Simulation summary

Ni substituting for Al at the Σ3 (112)[1-10] symmetric tilt grain boundary in CsCl-type RuAl, substituting on the most compressed Al site, one solute atom per 0.87 nm² / r2SCAN meta-GGA (remark: not checked against measurements; a lower, rearranged form isn't counted; the host has moments that may be an artifact) / ΔE_seg from a substitutional site in bulk RuAl (negative = attractive) -0.13 eV